Simulation summary

Crystal; Symmetry; Method; Result
Cl1 Li1 O1 Pb1; C2/m, #12; r²SCAN, harmonic; "lowest Γ-point optical phonon frequency (r2SCAN, negative if imaginary) 38 1/cm; ω_max(Γ) (r2SCAN, no LO-TO splitting) 556 1/cm; lowest wavenumber of the cell-doubling phonons calculated with r2SCAN (negative if imaginary) -22 1/cm; largest imaginary phonon frequency (r2SCAN, given as negative, 0 if none) -22 1/cm; ω_max (r2SCAN) 573 1/cm"
lanthanum scandium aluminum oxide La₂ScAlO₆; R3̄, #148; r²SCAN, harmonic; "lowest Γ-point optical phonon frequency (r2SCAN, negative if imaginary) 33 1/cm; ω_max(Γ) (r2SCAN, no LO-TO splitting) 731 1/cm; lowest wavenumber of the cell-doubling phonons calculated with r2SCAN (negative if imaginary) 63 1/cm; largest imaginary phonon frequency (r2SCAN, given as negative, 0 if none) 0 1/cm; ω_max (r2SCAN) 731 1/cm; average phonon frequency ⟨ω⟩ calculated with r2SCAN 342 1/cm"